Computed values

crystal & symmetry & functional & volume [Å³ per atom] \\
\hline
germanium carbide & Pnnm, no. 58 & GFN1-xTB (tight binding) & 13 \\